Task: estimate the r²SCAN+rVV10//rev-vdW-DF2 result for the reaction Mo(CH2CHCH2)* → Mo* + CH2CHCH2* on Mo(321) (remark: the same calculation in rev-vdW-DF2 missed its lab check; the barrier may be too low, as DFT didn't follow the whole path).
Answer: activation barrier relative to the adsorbed reactant 0.63 eV

Task: estimate the rev-vdW-DF2 result for the reaction CHNH* → CNH* + H* on Ru(10-15) (remark: this method missed its lab check).
Answer: activation barrier relative to the adsorbed reactant 0.14 eV

Q: What does rev-vdW-DF2 give for SiC* → C* + Si* on Ir(211) (remark: this method missed its lab check)?
A: The activation barrier relative to the adsorbed reactant is 0.39 eV.

Task: estimate the RPBE//rev-vdW-DF2 result for the reaction SiCl2I* → SiClI* + Cl* on Si-terminated NbSi2(10-12).
Answer: activation barrier relative to the adsorbed reactant 0.35 eV

Q: What does optB88-vdW//rev-vdW-DF2 give for the reaction Cu(C2H5)* → Cu* + C2H5* on Al-terminated θ-CuAl2(001) (remark: the same calculation in rev-vdW-DF2 missed its lab check)?
A: The activation barrier relative to the adsorbed reactant is 0.29 eV.

Task: estimate the optB88-vdW//rev-vdW-DF2 result for the reaction MoN(CO)3* → Mo(CO)3* + N* on Mo/N-terminated β-Mo2N(001) (remark: the same calculation in rev-vdW-DF2 missed its lab check).
Answer: activation barrier relative to the adsorbed reactant 0.46 eV

Q: What does r²SCAN+rVV10//rev-vdW-DF2 give for the reaction SiH2OH* → SiHOH* + H* on Ru/Si-terminated CsCl-type RuSi(110) (remark: the same calculation in rev-vdW-DF2 missed its lab check)?
A: The activation barrier relative to the adsorbed reactant is 0.61 eV.

Task: estimate the r²SCAN+rVV10//rev-vdW-DF2 result for the rearrangement of Ti(NH)F4* into Ti(HF)NF3* on the N/Ti termination of TiN(100) (remark: the same calculation in rev-vdW-DF2 missed its lab check).
Answer: activation barrier relative to the adsorbed reactant 1.95 eV

Q: What does r²SCAN+rVV10//rev-vdW-DF2 give for the dissociation of adsorbed NH into adsorbed H and N on Rh(211) (remark: the same calculation in rev-vdW-DF2 missed its lab check; the slab's lower magnetic state isn't used)?
A: The activation barrier relative to the adsorbed reactant is 1.08 eV.

Q: What does rev-vdW-DF2 give for cleavage of oxygen from surface-bound HCHO, with CH2 and O both staying adsorbed, on tetragonal MoSi2(112) terminated by silicon (remark: this method missed its lab check; the surface itself rearranges)?
A: The activation barrier relative to the adsorbed reactant is 0.86 eV and the TS energy vs. gas-phase reactant is -0.93 eV.

Task: estimate the r²SCAN+rVV10//rev-vdW-DF2 result for F atom transfer from adsorbed AlFI2 to the Al-terminated Al3Ti(110) surface, leaving AlI2* (remark: the same calculation in rev-vdW-DF2 missed its lab check).
Answer: activation barrier relative to the adsorbed reactant 0.62 eV and TS energy vs. gas-phase reactant -1.93 eV

Task: estimate the rev-vdW-DF2 result for the surface reaction CCC_ads → C2_ads + C_ads at the Al-terminated (100) surface of RuAl (remark: this method missed its lab check).
Answer: activation barrier relative to the adsorbed reactant 1.34 eV

Task: estimate the RPBE//rev-vdW-DF2 result for SiCl3CH3* dissociation to SiCl2CH3* + Cl* at the (111) surface of copper (remark: the reactant is unbound in this method, so this means little).
Answer: activation barrier relative to the adsorbed reactant 1.38 eV

Task: estimate the optB88-vdW//rev-vdW-DF2 result for the reaction H2* → 2 H* on Si-terminated C54-TiSi2(111) (remark: the same calculation in rev-vdW-DF2 missed its lab check; DFT didn't follow the whole path).
Answer: activation barrier relative to the adsorbed reactant 0.32 eV and TS energy vs. gas-phase reactant 0.25 eV

Q: What does RPBE//rev-vdW-DF2 give for H atom transfer from adsorbed CH3NHCH2CH2N(CH3)CH3 to the Si-terminated CoSi2(111) surface, leaving CH3N(CH3)CH2CH2NCH3*?
A: The activation barrier relative to the adsorbed reactant is 0.80 eV and the TS energy vs. gas-phase reactant is 0.66 eV.

Task: estimate the rev-vdW-DF2 result for the reaction Ta((CH3)3CN)(N(CH3)2)N* → Ta((CH3)3CN)(N(CH3)2)* + N* on N-terminated ε-TaN(10-11) (remark: this method missed its lab check).
Answer: activation barrier relative to the adsorbed reactant 1.18 eV